Simulation summary

Compound & Symmetry & Functional & Electron effective mass [m₀] \\
\hline
CrAsO$_4$ & #65 & r2SCAN meta-GGA & 0.71 \\
kesterite Ag2ZnGeS4 & - & r2SCAN meta-GGA & 0.20 \\